1. HfW₇(011) surface in C2/m: DFT (r2SCAN) γ_surf 3.22 J/m²